First-principles data

Compound	Space group	Functional	Result
YMgCo₄	F-43m, cubic	r²SCAN	bare Drude plasma energy 4.09 eV; energy of the lowest plasmon mode 13.96 eV; −ε′/ε″ (633 nm) 0.60; solar absorptance of an opaque sample 36 %; luminous transmittance T_lum for a 10 nm thin film 26 %; average interband contribution to Im(ε) in the 800–2500 nm range 48
CaCu₅Ga₂	Immm, orthorhombic	r²SCAN	bare Drude plasma energy 6.02 eV; minimum unscreened ħω_p over polarizations 5.23 eV; energy of the lowest plasmon mode 12.82 eV; −ε′/ε″ (633 nm) 2.2; solar absorptance of an opaque sample 23 %; luminous transmittance T_lum for a 10 nm thin film 42 %
BaPd2Sb2	I4/mmm	r²SCAN+rVV10	bare Drude plasma energy 4.95 eV; minimum unscreened ħω_p over polarizations 4.53 eV; energy of the lowest plasmon mode 11.50 eV; −ε′/ε″ (633 nm) 0.02; solar absorptance of an opaque sample 48 %; luminous transmittance T_lum for a 10 nm thin film 37 %
Ti2V2Al3	Cmmm	r²SCAN	bare Drude plasma energy 3.71 eV; minimum unscreened ħω_p over polarizations 2.49 eV; energy of the lowest plasmon mode 17.28 eV; solar absorptance of an opaque sample 41 %; luminous transmittance T_lum for a 10 nm thin film 21 %; hyperbolic bandwidth 0.00 eV